Computed values

PBE run on ordered Hf0.5Zr0.5N (space group P4/mmm) finished: DOS within ~0.4 eV of E_F = 0.312 states/eV per atom
r2SCAN run on Mo2W (space group C2/m), lead replacing molybdenum (next to 4 Mo and 4 W), on 1 of 24 sublattice sites finished: DOS within ~0.4 eV of E_F = 0.525 states/eV per atom
r2SCAN run on TiMoN2 (space group P-6m2), neutral Mo vacancy, 36-atom cell finished: DOS within ~0.4 eV of E_F = 0.414 states/eV per atom
revTPSS run on GaSnTe2 (space group P4/mmm), neutral Sn vacancy, 32-atom cell finished: DOS within ~0.4 eV of E_F = 0.494 states/eV per atom
PBEsol run on ZrHf2N2 (space group R-3m) finished: DOS within ~0.4 eV of E_F = 0.429 states/eV per atom
PBE run on CuCaP (space group P63/mmc), magnesium replacing copper, on 1 of 8 sublattice sites (remark: doubtful) finished: DOS within ~0.4 eV of E_F = 0.225 states/eV per atom
LDA run on LaCsSi4 (space group C2221) finished: DOS within ~0.4 eV of E_F = 0.339 states/eV per atom
PW91 run on Ru2NbTi (space group Fm-3m), neutral vacant titanium site, calculated in a cell of 32 atoms finished: DOS within ~0.4 eV of E_F = 0.623 states/eV per atom
PBEsol run on Mn2Cu2AsSb (space group P4mm), neutral vacant manganese site (next to 1 As, 4 Cu and 4 Sb), calculated in a cell of 24 atoms (remark: not the ground state) finished: DOS within ~0.4 eV of E_F = 0.563 states/eV per atom, spin polarization around the Fermi energy = -28.09 %, total magnetization of the cell = 25.38 Bohr magnetons, max. atomic spin moment m_s = 3.557 Bohr magnetons
vdW-DF2 run on WNbSSe3 (space group P3m1), neutral tungsten on the selenium site (site 2 of 3), calculated in a cell of 24 atoms finished: DOS within ~0.4 eV of E_F = 0.440 states/eV per atom
PBEsol run on IrO2 (space group P42/mnm) finished: DOS within ~0.4 eV of E_F = 0.468 states/eV per atom
r2SCAN+D3(BJ) run on Mo2WTaS8 (space group P3m1) finished: DOS within ~0.4 eV of E_F = 0.176 states/eV per atom
PBE run on Re2PbO6 (space group R-3m) finished: DOS within ~0.4 eV of E_F = 0.411 states/eV per atom
optB88-vdW run on 1T-NbS2 finished: DOS within ~0.4 eV of E_F = 0.554 states/eV per atom, highest Gamma-point phonon wavenumber of the calculated cell = 382.6 cm-1
LDA run on beta-Nb2N, neutral niobium self-interstitial, calculated in a cell of 27 atoms finished: DOS within ~0.4 eV of E_F = 0.501 states/eV per atom
MS2 run on Au, indium at a substitutional site, 12.5% In doping (remark: doubtful: the k-mesh, or the interpolation on it, may be too coarse) finished: DOS within ~0.4 eV of E_F = 0.289 states/eV per atom
PBEsol run on Fe8WMo2Ti (space group P3m1) finished: DOS within ~0.4 eV of E_F = 1.370 states/eV per atom
PBEsol run on Co2ZrSi2 (space group I4/mmm), Sb substituting for Si, 1 in 10 finished: DOS within ~0.4 eV of E_F = 0.615 states/eV per atom
r2SCAN+SOC run on ReMoW2S8, neutral S-on-W antisite in a sheet, 36-atom cell finished: DOS within ~0.4 eV of E_F = 0.134 states/eV per atom
PBEsol run on Ti2TaSi3C6 (space group P3m1) (remark: doubtful) finished: DOS within ~0.4 eV of E_F = 0.181 states/eV per atom
rVV10 run on TiMoS2Se2 (space group P3m1), neutral Mo-on-Ti antisite, 24-atom cell finished: DOS within ~0.4 eV of E_F = 0.371 states/eV per atom
PW91 run on Si2GeC (space group P-4m2) finished: DOS within ~0.4 eV of E_F = 0.190 states/eV per atom
PBE run on Ti5C2N3 (space group R-3m) finished: DOS within ~0.4 eV of E_F = 0.322 states/eV per atom
r2SCAN run on TiN (space group I4/mmm) finished: DOS within ~0.4 eV of E_F = 0.418 states/eV per atom
PBEsol run on Pt2YSi2 (space group P4/nmm), neutral vacant platinum site (5-fold site), calculated in a cell of 30 atoms (remark: doubtful: the average over energy may be far from the value at the Fermi level itself, and can even change the other way) finished: DOS within ~0.4 eV of E_F = 0.474 states/eV per atom
MS2 run on TiHfCSi (space group Pmn21), oxygen replacing carbon, 25% O doping finished: DOS within ~0.4 eV of E_F = 0.461 states/eV per atom
PBE run on GeGa2Te4, neutral vacant gallium site (site 1 of 2) in a sheet, calculated in a cell of 28 atoms finished: DOS within ~0.4 eV of E_F = 0.407 states/eV per atom
LDA run on Ti4H5 (space group P-42m), neutral vacant titanium site, calculated in a cell of 36 atoms finished: DOS within ~0.4 eV of E_F = 0.554 states/eV per atom
LAK run on GeSi5C5Sn (space group P3m1) finished: DOS within ~0.4 eV of E_F = 0.146 states/eV per atom
LDA run on NiTi (space group P21/m), Ag substituting for Ni, under -1.5% of biaxial strain in the (010) plane, 12.5% Ag finished: DOS within ~0.4 eV of E_F = 1.017 states/eV per atom
PBE run on NiCoFe (space group P3m1) finished: DOS within ~0.4 eV of E_F = 1.192 states/eV per atom, spin polarization around the Fermi energy = -58.99 %, max. atomic spin moment m_s = 2.539 Bohr magnetons
PBE run on NbMoN2 (space group Pmm2), Hf substituting for Nb, 1 in 8 finished: DOS within ~0.4 eV of E_F = 0.381 states/eV per atom